Calculated properties

We ran r2SCAN+rVV10 on the Mössbauer hyperfine parameters of 121Sb in monoclinic Sn₂NaSbBr₈ in P2/m and found that its isomer shift against InSb (Sb) is -9.47 mm/s, its quadrupole coupling (Sb) is -1.21 mm/s, its field gradient Vzz (Sb) is 2.76 ×10²¹ V/m² and its field gradient's asymmetry (Sb) is 0.59. When the Mössbauer hyperfine parameters of 121Sb in monoclinic Na₂Sb₂C₂O₄F₆ in C2/c is calculated with r²SCAN, the isomer shift against InSb (Sb) is -6.45 mm/s, the quadrupole coupling (Sb) is 13.57 mm/s, the field gradient Vzz (Sb) is -31.0 ×10²¹ V/m² and the field gradient's asymmetry (Sb) is 0.14. When the Mössbauer hyperfine parameters of 121Sb in monoclinic Ba₆Sb₂I₃Cl in C2/m is calculated with r2SCAN+rVV10, the isomer shift against InSb (Sb) is 1.09 mm/s, the quadrupole coupling (Sb) is 1.50 mm/s, the field gradient Vzz (Sb) is -3.42 ×10²¹ V/m² and the field gradient's asymmetry (Sb) is 0.60. We ran r²SCAN on the Mössbauer hyperfine parameters of 121Sb in orthorhombic AlBa₄SbO₈ in Cmmm and found that its isomer shift against InSb (Sb) is 7.89 mm/s, its quadrupole coupling (Sb) is 2.56 mm/s, its field gradient Vzz (Sb) is -5.83 ×10²¹ V/m² and its field gradient's asymmetry (Sb) is 0.04. When the Mössbauer hyperfine parameters of 121Sb in orthorhombic Sc₆SbSe₄ in Cmcm is calculated with r²SCAN, the isomer shift against InSb (Sb) is 1.90 mm/s, the quadrupole coupling (Sb) is 3.70 mm/s, the field gradient Vzz (Sb) is -8.44 ×10²¹ V/m² and the field gradient's asymmetry (Sb) is 0.89. We ran r²SCAN on the Mössbauer hyperfine parameters of 121Sb in orthorhombic IrLaSb in Pnma and found that its isomer shift against InSb (Sb) is 1.73 mm/s, its quadrupole coupling (Sb) is -2.13 mm/s, its field gradient Vzz (Sb) is 4.87 ×10²¹ V/m² and its field gradient's asymmetry (Sb) is 0.20. We ran r2SCAN+rVV10 on the Mössbauer hyperfine parameters of 121Sb in trigonal InPbSbBr₆ in P3̄1c and found that its isomer shift against InSb (Sb) is -9.70 mm/s, its quadrupole coupling (Sb) is -0.22 mm/s, its field gradient Vzz (Sb) is 0.50 ×10²¹ V/m² and its field gradient's asymmetry (Sb) is 0.00. We ran r²SCAN on the Mössbauer hyperfine parameters of 121Sb in orthorhombic Sn₄AuSb in Cmcm and found that its isomer shift against InSb (Sb) is -2.53 mm/s, its quadrupole coupling (Sb) is 3.33 mm/s, its field gradient Vzz (Sb) is -7.59 ×10²¹ V/m² and its field gradient's asymmetry (Sb) is 0.40. We ran r²SCAN on the Mössbauer hyperfine parameters of 121Sb in monoclinic Au₄Ca₃Sb₂ in C2/m and found that its isomer shift against InSb (Sb) is 1.16 mm/s, its quadrupole coupling (Sb) is 8.37 mm/s, its field gradient Vzz (Sb) is -19.1 ×10²¹ V/m² and its field gradient's asymmetry (Sb) is 0.38. We ran r2SCAN+rVV10 on the Mössbauer hyperfine parameters of 121Sb in triclinic AuSb₂Xe₂F₁₂ in P1̄ and found that its isomer shift against InSb (Sb) is 9.68 mm/s, its quadrupole coupling (Sb) is -3.98 mm/s, its field gradient Vzz (Sb) is 9.08 ×10²¹ V/m² and its field gradient's asymmetry (Sb) is 0.10. When the Mössbauer hyperfine parameters of 121Sb in tetragonal SnSbTe₂ in P4/mmm is calculated with r2SCAN+rVV10, the isomer shift against InSb (Sb) is -4.58 mm/s and the quadrupole coupling (Sb) is -0.54 mm/s. When the Mössbauer hyperfine parameters of 121Sb in cubic RhSbSe in P2₁3 is calculated with r²SCAN, the isomer shift against InSb (Sb) is -0.47 mm/s, the quadrupole coupling (Sb) is -16.35 mm/s, the field gradient Vzz (Sb) is 37.3 ×10²¹ V/m² and the field gradient's asymmetry (Sb) is 0.00.